| Crystal | Symmetry | Case | Functional | Remark | Result |
|---|---|---|---|---|---|
| Mo2C | #60 | V_C–Cl complex, Cl next to 6 Mo, including the vacancy's formation, Cl taken from Cl2 gas, removed C referred to the pure element | PBEsol on rescaled r2SCAN geometries | not checked against measurements | solution energy without ZPE correction 4.21 eV; ZPE-corrected solution energy (ZPE from r2SCAN) 4.26 eV |
| the reaction TiF4* → TiF3* + F* on Al-terminated Al3Ti(110) precovered with 5.7 C2H5 per nm² | - | 1.4 nm² cell | harmonic transition-state theory on optB88-vdW//rev-vdW-DF2 | the same calculation in rev-vdW-DF2 missed its lab check on clean surfaces' barriers; the barrier may be too high, as the path starts above the reactants' lowest state; the saddle has no imaginary mode on a rigid slab; the layer rearranges into a higher form than its reference, and a lower one may exist; any barrier to entering the layer is left out; may be too fast, as any rise to the separated fragments isn't counted | log10 of the reactive sticking coefficient at 300 °C, neglecting site blocking by the layer -5.5 |